[r2SCAN] Sn₂Rh (I4/mcm, tetragonal), substitutional Pd impurity at the Rh site, 1-in-8 replacement: DOS within ~0.4 eV of EF = 0.350 states/eV per atom
[HSE06] Al₄Cu₃PdLa₂ (C222, orthorhombic), substitutional Fe impurity at the Cu site (4-fold site), 1-in-9 replacement: DOS within ~0.4 eV of EF = 0.526 states/eV per atom, largest local magnetic moment (spin contribution) = 2.704 Bohr magnetons
[AM05] Pt₉Y₂Sb (P4/mmm, tetragonal), substitutional Lu impurity at the Y site, 1-in-4 replacement: DOS within ~0.4 eV of EF = 0.513 states/eV per atom
[PBEsol] AlGa₃N₂As₂ (P3m1, trigonal), substitutional Te impurity at the As site (next to 4 Ga), dopant: Te, 12.5%: DOS within ~0.4 eV of EF = 0.152 states/eV per atom
[vdW-DF-C09] InCo₄O₈ (F4̄3m, cubic): DOS within ~0.4 eV of EF = 0.880 states/eV per atom, spin polarisation of the electronic states near the Fermi level = -28.14 %, largest local magnetic moment (spin contribution) = 0.205 Bohr magnetons
[r2SCAN-L] IrAu8 (I4/mmm): DOS within ~0.4 eV of EF = 0.547 states/eV per atom
[r2SCAN] VMoS₃Se, 2D slab: DOS within ~0.4 eV of EF = 0.531 states/eV per atom
[r2SCAN+SOC] Rh₃ScB₄ (P6₃/m, hexagonal), neutral missing B atom (8-fold site), 32-site supercell: DOS within ~0.4 eV of EF = 0.262 states/eV per atom
[PBEsol] In₂Zr₉Sc (P4/mmm, tetragonal), substitutional Cd impurity at the In site, 1-in-8 replacement: DOS within ~0.4 eV of EF = 1.084 states/eV per atom
[r2SCAN+D3(BJ)-ATM] SnCd₄Se₅ (C2/m, monoclinic), neutral Sn-on-Se antisite (site 1 of 3), 30-site supercell: DOS within ~0.4 eV of EF = 0.161 states/eV per atom
[PBEsol] Ti5Ru4Ga (P4/mmm), neutral Ru vacancy (site 2 of 2), 40-atom cell: DOS within ~0.4 eV of EF = 0.508 states/eV per atom
[LDA] MnGe2 (I4/mcm), Co substituting for Mn, 1 in 8 (remark: doubtful: the cells may differ in a second way, such as a distortion that only some of them made, so their differences needn't come from the stated change): DOS within ~0.4 eV of EF = 0.641 states/eV per atom, spin polarisation of the electronic states near the Fermi level = -2.71 %
[r2SCAN+SOC] AgNbTaS₄, neutral missing Ta atom in a sheet, 28-site supercell: DOS within ~0.4 eV of EF = 0.420 states/eV per atom
[LDA] AlInAsSb (Pmmn, orthorhombic), neutral In-on-As antisite, 32-site supercell: DOS within ~0.4 eV of EF = 0.382 states/eV per atom
[PBEsol] Al₈Ga₃La₃ (Immm, orthorhombic), substitutional Zn impurity at the Ga site (12-fold site), 1-in-9 replacement: DOS within ~0.4 eV of EF = 0.345 states/eV per atom
[r2SCAN+SOC] Al₉PtMo₂ (R3, rhombohedral), substitutional Zn impurity at the Al site (site 3 of 5), 1-in-36 replacement: DOS within ~0.4 eV of EF = 0.384 states/eV per atom
[HSE06] PtScMg (Pnma, orthorhombic): DOS within ~0.4 eV of EF = 0.451 states/eV per atom
[HISS] GaPtRh₆ (C2/m, monoclinic), neutral missing Pt atom, 32-site supercell: DOS within ~0.4 eV of EF = 0.641 states/eV per atom
[MS-B86bl] γ-trititanium pentaoxide (C2/c, monoclinic), substitutional Se impurity at the O site (site 1 of 3), 1-in-20 replacement (remark: doubtful: the average over energy may be far from the value at the Fermi level itself, and can even change the other way): DOS within ~0.4 eV of EF = 0.614 states/eV per atom
[PBEsol] AlZn₇ (Fm3̄m, cubic), neutral Al-on-Zn antisite (next to 2 Al and 10 Zn), 32-site supercell: DOS within ~0.4 eV of EF = 0.312 states/eV per atom
[LDA] AlB2-type ScB2 (P6/mmm): DOS within ~0.4 eV of EF = 0.306 states/eV per atom
[r2SCAN+rVV10] In₃Ni₂ (P3̄m1, trigonal), substitutional Cr impurity at the In site (11-fold site), 1-in-18 replacement: DOS within ~0.4 eV of EF = 0.381 states/eV per atom, spin polarisation of the electronic states near the Fermi level = 8.57 %, M_tot per cell = 4.062 Bohr magnetons, largest local magnetic moment (spin contribution) = 3.625 Bohr magnetons
[HSE06] La5YAs6 (C2/m), neutral As vacancy (site 2 of 2), 36-atom cell: DOS within ~0.4 eV of EF = 0.214 states/eV per atom
[r2SCAN] AlNi₄ (C2/m, monoclinic), substitutional Pb impurity at the Al site, 1-in-6 replacement: DOS within ~0.4 eV of EF = 1.284 states/eV per atom